* CaYTl2 (space group Fm-3m, no. 225): linear response in PBEsol electron-phonon coupling constant 0.48
* TiPd3Zn2H (space group P4/mmm): linear response in PBEsol electron-phonon coupling constant 0.35